Am3Mn2Sb3O14 [R-3m, No. 166] by r²SCAN+U → nearest-neighbour Sb–O distance 1.95 Å, nearest-neighbour Mn–O distance 2.04 Å, nearest-neighbour Am–O distance 2.34 Å
Zr3C2N [I4/mmm, No. 139] by DFT-r2SCAN → ⟨V_Bader⟩(Zr) 11.4 Å^3, ⟨V_Bader⟩(C) 14.5 Å^3, ⟨V_Bader⟩(N) 13.2 Å^3
CsKVS3 [C2/m] by r²SCAN+rVV10 → net magnetic moment μ 0.00 μB per atom
Sr6PS2Br3 [C2/m, No. 12] by r²SCAN+rVV10 → DOS at the Fermi level 0.36 per eV per atom